Computed values

| compound | space group | functional | result |
|---|---|---|---|
| rhombohedral Li$_{4}$BaAs$_{2}$ | R$\bar{3}$m | DFT-r2SCAN | m$_{e}$* in the ab plane 0.51 m_e; electron effective mass along c 0.40 m_e |
| CaB2S4 | Pbcn | DFT-r2SCAN | m$_{e}$* along a 1.0 m_e; electron m* (∥ b) 1.1 m_e; electron effective mass along c 3.7 m_e |